Calculated properties

Crystal & Theory & Remark & log10(k_des/s⁻¹) at 200 °C & log10(k_des/s⁻¹) at 300 °C & log10(k_des/s⁻¹) at 400 °C \\
\hline
SiH2F2/Mo(111) & detailed balance with unit sticking on rev-vdW-DF2 & this method missed its lab check on binding energies; some starts fell apart, so it may be short-lived & 1.0 & 3.6 & 5.5 \\